Simulation summary

PET-OMat-S (machine-learned potential) predicts that the (100) Ta2W2CN3 surface (#44) (4.4 Å thick layer) has a γ_surf of 2.6 J/m2.

PBEsol predicts that intermetallic Fe3Co2Ni (#123) has an electronic DOS in a window of about ±0.4 eV centered on the Fermi energy of 1.025 states/eV per atom, an electron spin polarization in an energy window around EF of -68.75 % and a largest local spin magnetic moment μ_spin of 2.787 μB.

LDA gives a neutral Pd antisite on the Au site in intermetallic PdAu (#166) (32-atom simulation cell, Pd-rich chemical potentials) (remark: doubtful) an E_f of 0.0 eV.

rVV10 predicts that a Sb-for-Sn substitution in SnPtSe4 (tin platinum selenide) (#164) (1-in-4 replacement) has a unit-cell edge length a of 3.893 Å, a lattice parameter c of 11.09 Å, an average of the 6 shortest interatomic distances from the doping site of 2.837 Å and a relative change in mean atomic volume of 0.218 %.